Ba$_{2}$CaS$_{3}$ (P$\bar{3}$m1) by SevenNet-l3i5 (machine-learned potential) -> formation energy -2.08 eV per atom
Ba$_{3}$La$_{3}$AlGa$_{2}$Si$_{3}$ (C2) by AM05 (remark: doubtful: it includes the strain energy of another functional's geometry) -> formation energy -0.49 eV per atom
SrAg2PbCl6 (R-3), +1.5% uniaxial strain along [1-100], other dimensions held by DFT-HSE06 -> lowest optical phonon at the zone centre (negative if imaginary) 10.43 cm⁻¹
YSc2InN4 (P4mm), +0.75% biaxial strain in the (001) plane by DFT-r2SCAN -> volume 12.8 Å³ per atom
ordered Cd$_{0.6}$Zn$_{0.4}$Se$_{0.4}$Te$_{0.6}$ (Imm2) by rev-vdW-DF2 -> calculated smallest direct gap 0.419 eV
Hg$_{3}$S$_{2}$Se (Imm2) by DFT-r2SCAN -> lowest optical phonon at the zone centre (negative if imaginary) 19.03 cm⁻¹
Hf$_{2}$C (P$\bar{3}$m1) by PET-MAD-S 1.6 (machine-learned potential) -> lowest optical phonon at the zone centre (negative if imaginary) 109.4 cm⁻¹
Cs2HfCl4Br2 (C2/m) by DFT-PBEsol (remark: without LO-TO splitting) -> highest zone-center phonon frequency 304 cm⁻¹
Ta$_{4}$Pd$_{5}$Pt (Cmmm) by DFT-r2SCAN (remark: without LO-TO splitting) -> highest zone-center phonon frequency 202 cm⁻¹
Ni2CuGa4 (I4/mmm) by DFT-r2SCAN -> resistivity from phonons at 300 K (in the basal plane) 12.05 μΩ cm, resistivity from phonons at 300 K (along c) 13.53 μΩ cm, electron-phonon coupling constant λ 0.476, electrons' mean free path at 300 K 7.914 nm
IrAu$_{3}$ (Pm$\bar{3}$m) by DFT-PBEsol -> lowest optical phonon at the zone centre (negative if imaginary) 98.32 cm⁻¹, electron-phonon coupling constant λ 0.333, electrons' mean free path at 300 K 7.196 nm
ordered HgSe$_{0.5}$Te$_{0.5}$ (P3m1) by DFT-PBEsol -> formation energy -0.16 eV per atom